r2SCAN on HSE06 geometries gives a $\mathrm{Ti_{Hf}}$-$\mathrm{Zr_{Hf}}$ pair in ferroelectric orthorhombic hafnium oxide (charge +1, spin 1/2, about C1 symmetry, nucleus: Hf with 7 O at 2.03 to 2.26 Å, 2.26 Å from the atom with the most spin) (remark: a lower, rearranged state exists; the electron may be partly the host's own) an atomic spin population (Voronoi partitioning) of -0.005 electrons.
DD-PBE0 on HSE06 geometries gives a vanadium substitutional on Si paired with the C self-interstitial in 4H-silicon carbide (4H polytype, charge +2, spin 1/2, on the quasi-cubic site of Si, about Cs symmetry, nucleus: Si with 4 C at 1.86 to 1.92 Å, 3.55 Å from the atom with the most spin, mean of 2 alike) an atomic spin population (Voronoi partitioning) of 0.032 electrons.